Simulation summary

Calculations on Ca3Ag2Zn2P4 in P-3m1 with HSEsol yield a DOS within ~0.4 eV of EF of 0.028 states/eV per atom.
With CHGNet 0.3.0 (machine-learned potential), we obtain for NiPt in Pmma (pressure: 9 GPa) a V/N of 12.9 Å3/atom.
Calculations on ordered Hg0.6Cd0.4S in R3m with rev-vdW-DF2 yield a V/N of 24.0 Å3/atom.
With DFT-r2SCAN, we obtain for Ir3Se2Te4 in C2/m (uniaxial strain ∥ [100]: -1.5%) a distance from Te to its farthest first-shell neighbor of 2.876 Å and a ⟨ε⊥⟩ of 0.515 %.
Calculations on PbSnTe2 in Pmmm with AM05+SOC (remark: doubtful: it includes the strain energy of another functional's geometry) yield a heat of formation of -0.29 eV per atom.
With r2SCAN+D3(BJ), we obtain for C10H6F6N2O2 in P-1 (pressure: 4 GPa) a calculated smallest direct gap of 3.282 eV.
Calculations on tetragonal lanthanum orthovanadate with SOGGA (remark: doubtful) yield a harmonic average of the effective mass of holes over crystal directions of 1.463 m_e.
With rev-vdW-DF2, we obtain for Mo3S3SeTe2 in Cm a V/N of 20.9 Å3/atom.
Calculations on CrS2 (chromium disulfide) in Fmm2 with r2SCAN-L yield a 50th-percentile optical transition energy of 2.723 eV.
With DFT-r2SCAN, we obtain for In4Sb3Se in Pmm2 a crystal density of 6.755 g/cm3, an average nearest-neighbor distance of 3.004 Å, a length of lattice vector a of 4.208 Å, a b-axis lattice constant of 7.259 Å, a lattice parameter c of 7.271 Å and an average In-site bond length (6 nearest neighbors) of 3.030 Å.
With DFT-r2SCAN, we obtain for AlB3As4 in R3m (+3% strain along the [1-100] axis, no transverse cell relaxation) a strain energy per atom of 9.953 meV per atom and a tension-positive uniaxial stress of 6.553 GPa.
Calculations on stannite Cu2CdSnTe4 with DFT-r2SCAN yield a heat of formation of -0.28 eV per atom.
Calculations on Hg3WN4 in I-42m with DFT-PBEsol yield a V/N of 15.8 Å3/atom.
Calculations on scheelite zirconium orthogermanate ((001) in-plane biaxial strain of -0.5%) with TM yield an electron effective mass m* of 1.03 m_e.
With DFT-r2SCAN, we obtain for ZrNi2Ge in P6_3/mmc a length of lattice vector a of 4.029 Å, a lattice parameter c of 8.104 Å, a crystal density of 8.198 g/cm3, an average nearest-neighbor distance of 2.490 Å, a minimum distance from Ni to its nearest neighbors of 2.426 Å and a distance from Ni to its farthest first-shell neighbor of 2.714 Å.
With PET-OMat-S (machine-learned potential), we obtain for Cs2MoF5 in P4/mmm a V/N of 24.6 Å3/atom.
Calculations on HfCo2P2 in P-3m1 with r2SCAN+rVV10 yield a DOS within ~0.2 eV of EF of 0.759 states/eV per atom.
With SevenNet-l3i5 (machine-learned potential), we obtain for PdFe4Co4Ni in P4mm an elastic tensor component C44 of 103.7 GPa, a VRH Poisson's ratio of 0.368, a speed of sound (longitudinal, polycrystalline) of 5.714 km s⁻¹, a speed of sound (shear waves, polycrystal) of 2.614 km s⁻¹ and a Debye temperature from elastic constants of 382.9 K.
With PBEsol+DMFT, we obtain for Mn23C6 in Fm-3m a max. long-lived d moment (PM state) of 1.101 μB, a largest instantaneous d-electron local moment of 2.301 μB and a mass enhancement factor of 1.732.
With rev-vdW-DF2, we obtain for Ta2VSnSe8 in P3m1 (uniaxial strain ∥ [11-20]: -2%) a V/N of 22.6 Å3/atom.
With DFT-r2SCAN, we obtain for WIr8 in I4/mmm a bulk modulus K of 370 GPa.
Calculations on orthorhombic CsPbBr3 in Pnma (-2.4% uniaxial strain along [010]) with DFT-HSE06 yield a calculated energy band gap of 3.87 eV.
Calculations on SnSi2O6 in C222 ((001) in-plane biaxial strain of -2.4%) with rigid-ion Morse (force field) yield a strain energy per atom of 5.918 meV per atom and an average of the two in-plane principal stresses (tension taken as positive) of -2.358 GPa.
Calculations on Ag3Sn in P6_3/mmc ((10-10) in-plane biaxial strain of -0.8%) with DFT-r2SCAN yield a strain energy per atom of 0.777 meV per atom and an average of the two in-plane principal stresses (tension taken as positive) of -0.890 GPa.
With r2SCAN+rVV10, we obtain for Ca2CoO2Cl2 in I4/mmm a calculated energy band gap of 0.00 eV.
Calculations on Y2Cr2C3 in C2/m ((001) in-plane biaxial strain of +2%) with DFT-HSE06 yield a calculated energy band gap of 0.00 eV.
With DFT-PBEsol, we obtain for Ti8Fe6CoIr in I4/mmm a DOS within ~0.4 eV of EF of 0.687 states/eV per atom, a spin polarization near EF of 18.39 %, a G_Hill of 89.53 GPa, a VRH Young's modulus of 235.1 GPa, an elastic tensor component C11 of 320.6 GPa and an elastic tensor component C12 of 162.0 GPa.
With DFT-r2SCAN, we obtain for Sr2Y2CuAgO8 in Amm2 a calculated energy band gap of 0.00 eV.
Calculations on C6Cl2P2S4 in P2_1/c with HSE06+D3(BJ) yield a calculated energy band gap of 0.47 eV.
With PET-OMat-S (machine-learned potential), we obtain for Hg4Zn4SeSTe6 in P1 ((001) in-plane biaxial strain of +3.6%) a strain energy per atom of 16.29 meV per atom and an average of the two in-plane principal stresses (tension taken as positive) of 2.300 GPa.
With DFT-HSE06, we obtain for ordered Sn0.5Ge2.5Pb in Pmm2 (uniaxial strain ∥ [001]: -1.5%) a DOS within ~0.2 eV of EF of 0.082 states/eV per atom.
With DFT-r2SCAN, we obtain for AgZnGaS3 in Cm (+2% equibiaxial strain in (001), other strain components zero) a strain energy per atom of 7.404 meV per atom and an average of the two in-plane principal stresses (tension taken as positive) of 2.861 GPa.